DFT results

| compound | symmetry | theory | average electron effective mass [m_e] |
|---|---|---|---|
| C₁₃H₁₂ClN₃O₃ | Cc | r2SCAN+rVV10 | 12.00 |
| Cs2HgPo | Fm-3m | r2SCAN+rVV10 | 0.32 |
| Sn₂P₂S₆ | C2/m | r2SCAN+rVV10 | 0.48 |
| Tl3Tb2HoSe6 | C2/m | r2SCAN+rVV10 | 0.72 |